Calculated properties

Mo2O3 in R-3c by r²SCAN -> equilibrium crystal shape (ECS) elongation 1.09, Wulff shape flatness 1, area fraction of the dominant facet family in the Wulff shape 51 %, surface energy weighted by Wulff facet area fractions 2.04 J/m^2, E_f of a 5 nm nanoparticle -1.702 eV atom⁻¹, sphericity of the Wulff shape 0.939
Mg4Pd5Sb4 (magnesium palladium antimonide) in R3m, #160 by r2SCAN+rVV10 -> equilibrium crystal shape (ECS) elongation 1, Wulff shape flatness 1.08, area fraction of the dominant facet family in the Wulff shape 19 %, surface energy weighted by Wulff facet area fractions 1.078 J/m^2, E_f of a 5 nm nanoparticle -0.469 eV atom⁻¹, sphericity of the Wulff shape 0.95
CeThN2 (cerium thorium nitride) in R-3m, #166 by r²SCAN -> equilibrium crystal shape (ECS) elongation 1, Wulff shape flatness 1, surface energy weighted by Wulff facet area fractions 1.023 J/m^2, E_f of a 5 nm nanoparticle -1.574 eV atom⁻¹
Ra2CaOsO6 (radium calcium osmium oxide) in Fm-3m, #225 by r²SCAN -> equilibrium crystal shape (ECS) elongation 1, Wulff shape flatness 1, surface energy weighted by Wulff facet area fractions 1.025 J/m^2, E_f of a 5 nm nanoparticle -2.353 eV atom⁻¹, sphericity of the Wulff shape 0.96